First-principles data

Crystal & Symmetry & System & Method & Remark & Result \\
\hline
Mg₂NbIn & P4/mmm & neutral In monovacancy, calculated in a cell of 32 atoms & r2SCAN+SOC & - & density of states N(E) averaged over approximately EF ± 0.4 eV 0.442 states/eV per atom \\
MoN & P3m1 & substitutional Sb impurity at the Mo site, 1 of 18 replaced & r2SCAN+SOC & - & density of states N(E) averaged over approximately EF ± 0.4 eV 0.525 states/eV per atom \\
As₃Se₂ & C2/m & - & DFT-LDA & - & density of states N(E) averaged over approximately EF ± 0.4 eV 0.411 states/eV per atom \\
Sc₂Mn₃Al & R3̄m & neutral Mn-on-Al antisite defect, calculated in a cell of 24 atoms & MVS & - & density of states N(E) averaged over approximately EF ± 0.4 eV 1.065 states/eV per atom; spin polarization P close to the Fermi level -39.44 %; total magnetic moment per cell 29.78 μB; largest atomic spin magnetic moment 3.029 μB \\
KLi6IrO6 & R-3m & neutral Ir-on-Li antisite, 28-atom cell & OFR2 & doubtful: the run may have ended in a false, metastable or unconverged electronic or spin state & density of states N(E) averaged over approximately EF ± 0.4 eV 0.347 states/eV per atom; spin polarization P close to the Fermi level -11.37 %; total magnetic moment per cell 0.845 μB; largest atomic spin magnetic moment 0.295 μB \\
Ta3Nb2N5 & P-6m2 & neutral Nb vacancy, 40-atom cell & HISS & - & density of states N(E) averaged over approximately EF ± 0.4 eV 0.121 states/eV per atom \\
YScCu₂Ga₂ & P3̄m1 & - & HSE06 hybrid DFT & - & density of states N(E) averaged over approximately EF ± 0.4 eV 0.364 states/eV per atom \\
FeCoAs & P31m & substitutional Ir impurity at the Co site, 1 of 9 replaced & r2SCAN meta-GGA & - & density of states N(E) averaged over approximately EF ± 0.4 eV 0.670 states/eV per atom; spin polarization P close to the Fermi level -34.11 %; total magnetic moment per cell 26.73 μB; largest atomic spin magnetic moment 2.908 μB \\